LaYGa2O6 (space group R32) (+2% uniaxial strain along [0001], other dimensions held) was studied in PET-OMat-S (machine-learned potential), where its energy relative to the unstrained cell equals 3.748 meV/atom and its uniaxial stress, positive in tension equals 4.985 GPa.
Within WC, ordered Cd0.5Zn0.5O (space group Cm) (+1.12% shear strain between [010] and [100]) is found to have an energy relative to the unstrained cell of 0.095 meV/atom and a shear stress of 0.193 GPa.
Within PBE+D3(BJ), 1T-SnSe2 (+3% uniaxial strain along [1-100]) is found to have an energy relative to the unstrained cell of 5.987 meV/atom and a uniaxial stress, positive in tension of 2.462 GPa.
Within PET-OMAD-S+D3(BJ) (machine-learned potential), GaAlNP (space group P3m1) (+2% biaxial strain in the (0001) plane) is found to have an energy relative to the unstrained cell of 7.816 meV/atom and a mean in-plane stress, positive in tension of 4.289 GPa.
Within SevenNet-l3i5 (machine-learned potential), Ga3Al3As5Sb (space group P3m1) (+3% biaxial strain in the (10-10) plane) is found to have an energy relative to the unstrained cell of 14.55 meV/atom and a mean in-plane stress, positive in tension of 3.050 GPa.
Within LDA, ZnTiWO6 (space group Cm) (+2% uniaxial strain along [100]) is found to have an energy relative to the unstrained cell of 2.121 meV/atom and a uniaxial stress, positive in tension of 3.106 GPa.
Within PET-OMat-S (machine-learned potential), ordered CeTe0.5S0.5 (space group P4/mmm) (+0.5% biaxial strain in the (100) plane) is found to have an energy relative to the unstrained cell of 0.421 meV/atom and a mean in-plane stress, positive in tension of 0.461 GPa.
Within GGA-PBE, ordered Ba0.5Sr0.5Hf0.5Ti0.5O3 (space group F-43m) (+2.4% biaxial strain in the (110) plane) is found to have an energy relative to the unstrained cell of 12.68 meV/atom and a mean in-plane stress, positive in tension of 5.651 GPa.